DFT results

Y4N2SSe2 (space group C2/m)
functional: AK13
hole effective mass (harmonic mean over directions): 0.912 m_e